We ran DFT-PBEsol on a NiVTe₄(010) slab (space group No. 11) (film thickness 7.2 Å) and found that its density of states N(E) averaged over approximately E_F ± 0.2 eV is 0.620 states/eV per atom.

We ran DFT-PBE on CdZnGe₂O₆ (space group No. 146) and found that its length of lattice vector a is 5.125 Å and its lattice constant c is 14.65 Å.

We ran PW91 on a Co_{Ni} center in HfNi₂Si₂ (space group No. 139) (substitution level 1/10) (remark: doubtful: it includes the strain energy of another functional's geometry) and found that its substitutional energy is 0.18 eV.

We ran DFT-PBE on a GaAl₂AsSb₂(010) slab (space group No. 44) (film thickness 12.7 Å) and found that its valence band maximum below the vacuum level is 4.77 eV.

When ordered In₀.₅Ga₀.₅Se (space group No. 8) is calculated with HSE06@PBE, the computed bandgap is 1.12 eV.

We ran DFT-PBEsol on CuGaSSe (space group No. 9) and found that its hole eff. mass (directional harmonic avg.) is 0.225 m_e, its isotropic shear modulus μ (Hill approximation) is 34.00 GPa, its Young's modulus E in the Hill approximation is 89.11 GPa, its Poisson's ratio ν_H in the Hill approximation is 0.310 and its polycrystalline longitudinal elastic wave velocity v_l is 4.917 km/s.

We ran DFT-PBEsol on a Mn₂Co(001) slab (space group No. 69) (film thickness 12.0 Å) and found that its magnetization M is 1.63 μB per atom.

When a PtPdSi₂(010) slab (space group No. 26) (film thickness 6.0 Å) is calculated with DFT-PBEsol, the surface energy is 2.19 J m⁻².

When Nb₄CN₄ (space group No. 87) is calculated with DFT (LDA) (remark: doubtful: it includes the strain energy of another functional's geometry), the ΔE_mix vs. I4/m Nb₄N₅ and I4/m Nb₄C₅ is 7.615 meV per atom.

We ran DFT-PBEsol on ScGa₂Al₃N₆ (space group No. 12) (remark: doubtful) and found that its CBM effective mass is 0.63 m_e.

When a two-dimensional crystal of ordered As₂S₁.₅Se₁.₅ (space group No. 8) (thickness of 3 layers) is calculated with PET-OMat-S+D3(BJ) (machine-learned potential), the cleavage energy E_cl is 0.49 J m⁻².

We ran vdW-DF-cx on RuIr₂NiSi₈ (space group No. 65) (remark: doubtful: it includes the strain energy of another functional's geometry) and found that its E_form is -0.41 eV atom⁻¹.